DFT results

Co at the coincidence interface of Rh(111) with Ti(0001), one solute atom per 1.00 nm², matched at 16:13 surface cells, rotated by 13.9°, Ti strained by 1.6% and 1.6%; DFT-r2SCAN (remark: not checked against measurements; an idealized interface, with no sites tried inside the Ti; a lower structure may exist; the conductor would break within itself first); surface segregation energy of the solute at the Ti fracture surface relative to a substitutional site in bulk Rh (negative = favorable): 0.14 eV
Ge at the Rh/TiN coincidence phase boundary with (111) planes facing each other and Ti-terminated TiN, interfacial solute density of one atom per 1.00 nm², 16:13 surface cells in coincidence at 13.9°, TiN side strained by -0.4% and -0.4%; DFT-r2SCAN (remark: not checked against measurements; an idealized interface, with no sites tried inside the TiN; the conductor would break within itself first); surface segregation energy E_seg^surf relative to substitution in bulk Rh, solute on the TiN fracture surface (negative if bound): -0.01 eV